DFT results

Ti-Rh-Cu compound TiRhCu$_2$ (I4/mmm), (100) slab, 7.1 Å slab by hybrid DFT (HSE06) (remark: doubtful: it includes the strain energy of another functional's geometry) → surface energy per unit area 2.09 J/m2
Ti6NO2 (P-31m), (11-20) surface, 5.1 Å film by r2SCAN+D3(BJ) → surface energy per unit area 3.15 J/m2
calcium manganese fluoride CaMnF$_6$ (C2/m), (100) slab, 3.9 Å slab by r2SCAN+rVV10 → surface energy per unit area 0.47 J/m2
iron cobalt antimonide FeCoSb$_4$ (P2/m), (110) slab, 11.2 Å slab by DFT-PBEsol → surface energy per unit area 1.01 J/m2
hexalithium uranate(10$\bar{1}$1) (R$\bar{3}$m), 10.3 Å slab by DFT (r2SCAN) → surface energy per unit area 0.52 J/m2
Mg-Pt-Ag compound MgPt$_5$Ag$_2$ (I4/mmm), (100) slab, 9.8 Å slab by PET-MAD-S 1.6 (machine-learned potential) → surface energy per unit area 1.66 J/m2
iridium rhodium zinc silicide IrRhZn$_4$Si$_2$ (P$\bar{6}$m2), (11$\bar{2}$0) slab, 8.1 Å slab by DFT (LDA) (remark: doubtful: it includes the strain energy of another functional's geometry) → surface energy per unit area 1.92 J/m2
SrCaNiZn (R3m), (11-20) surface, 6.3 Å film by hybrid DFT (HSE06) (remark: doubtful: it includes the strain energy of another functional's geometry) → surface energy per unit area 0.68 J/m2
indium selenide In$_3$Se$_2$ (R$\bar{3}$m), (10$\bar{1}$1) slab, 10.5 Å slab by PET-OMAD-S (machine-learned potential) → surface energy per unit area 0.49 J/m2
Heusler Ni$_2$CuSb(110), 8.3 Å slab by DFT-PBEsol → surface energy per unit area 1.14 J/m2
Rb$_2$TiBr$_4$I$_2$(010) (C2/m), 15.0 Å slab by hybrid DFT (HSE06) → surface energy per unit area 0.05 J/m2
Ti-Co-Al compound TiCo$_2$Al$_2$ (I4mm), (100) slab, 11.2 Å slab by SOGGA (remark: doubtful: it includes the strain energy of another functional's geometry) → surface energy per unit area 2.99 J/m2
zirconium molybdenum silicide ZrMoSi (Pnma), (010) slab, 3.5 Å slab by DFT-PBEsol → surface energy per unit area 2.55 J/m2
AcHO$_2$(100) (P2$_1$/m), 13.0 Å slab by MACE-MPA-0 (machine-learned potential) → surface energy per unit area 0.45 J/m2
Sr-Zn-Sn compound Sr$_3$Zn$_2$Sn$_4$ (C2/m), (110) slab, 8.7 Å slab by DFT (r2SCAN) → surface energy per unit area 0.62 J/m2
Mg-Zn-Ga compound MgZnGa (P$\bar{6}$m2), (11$\bar{2}$0) slab, 13.0 Å slab by DFT (r2SCAN) → surface energy per unit area 0.94 J/m2